Calculated properties

formula  symmetry  case  theory  result  expt.
PbGe₃Te₄  Pm  -  r2SCAN+rVV10  ρ 6.625 g/cc; average nearest-neighbor distance 2.813 Å; unit-cell edge length a 4.398 Å; length of lattice vector b 4.219 Å; cell length c 12.70 Å; ∠(a, c) of the conventional cell 95.76 deg  -
elpasolite Cs₂LiYCl₆  Fm3̄m  uniaxial strain ∥ [110]: +1%  DFT-r2SCAN  ρ 3.286 g/cc; average nearest-neighbor distance 2.835 Å; shortest Y–neighbor distance in the first coordination shell 2.634 Å; maximum first-shell Y–neighbour separation r_max 2.637 Å; strain averaged over the two transverse directions -0.260 %  unstrained Cs2LiYCl6 (Fm-3m): density = 3.31 g/cm³